Computed values

Compound, Symmetry, Functional, Result
TiSi4O10, "I-4, no. 82", HSE06, magnetization M 0.00 μB/atom
MgZnBe2Te4, "I-4, no. 82", r2SCAN+rVV10, ΔHf -0.59 eV/atom